First-principles data

crystal, symmetry, case, method, remark, result
C1 Cr2 N3 Ti2, Cmm2, +1% uniaxial strain along [001], GGA-PBEsol, -, "electronic density of states near the Fermi level (within about 0.4 eV) 0.541 states/eV per atom; maximum site-projected spin moment 1.976 μ_B; elastic strain energy 1.361 meV per atom; σ (uniaxial, tension positive) 5.081 GPa"
AuCoCl3, Cmc21, -, PET-OMat-S+D3(BJ) (machine-learned potential), -, E_f -0.48 eV per atom
Ag1 Ti7, Fm-3m, -, GGA-PBEsol, -, E_f 0.08 eV per atom
Ti7CoCu8, Pmm2, +3% uniaxial strain along [001], GGA-PBEsol, -, "electronic density of states near the Fermi level (within about 0.4 eV) 0.666 states/eV per atom; elastic strain energy 3.215 meV per atom; σ (uniaxial, tension positive) 2.630 GPa"
Co2 Ni1 Si2, Pmma, -, DFT-LDA, -, electronic density of states near the Fermi level (within about 0.2 eV) 0.611 states/eV per atom
Co3 Mn2 Si1, P6₃/mmc, -, GGA-PBEsol, -, bulk elastic modulus 174 GPa
Ga2 In1, I4/mmm, +3% uniaxial strain along [100], HSEsol, "doubtful: differences from other cells or methods may come from unequal k-meshes, smearings or other settings", volume 20.2 Å^3/atom
N1 Ti1 Y3, Pm-3m, -, GGA-PBEsol, -, arithmetic mean of the Voigt and Reuss shear moduli 43.67 GPa; aggregate Young's modulus Y (VRH) 111.9 GPa; elastic modulus C11 134.8 GPa; elastic modulus C12 60.31 GPa; elastic modulus C44 48.59 GPa; ν_VRH 0.281
Li1 N1 O3, R-3c, -, GGA-PBEsol, -, low-frequency dielectric constant 7.0
β-CuCNS, P6₃mc, -, r²SCAN, -, energy at which optical absorption first reaches 10 per micrometre 3.290 eV; reflectance at 589 nm 17.43 %; real part of the complex refractive index at 589 nm 2.433; imaginary part of the refractive index at 589 nm 0.000; real part of the complex refractive index at 193 nm 1.579; imaginary part of the refractive index at 193 nm 0.738
Cl4 Si1, I-43m, at 1.5 GPa, DFT-LDA, -, hole effective mass m_h* harmonically averaged over directions 1.333 m_e
CuTePSe, R3m, -, PET-MAD-S 1.6 (machine-learned potential), -, volume 24.3 Å^3/atom
N3 O1 Sc2 Ta1, Immm, -, r²SCAN, -, volume 12.6 Å^3/atom
Y2SnTe4, P-1, C2/m order, GGA-PBEsol, -, volume 34.2 Å^3/atom
TaNbWMo, F-43m, -, GGA-PBEsol, -, volume 16.4 Å^3/atom
Ba2NiPtO6, P3m1, -, WC, doubtful: it includes the strain energy of another functional's geometry, E_f -1.66 eV per atom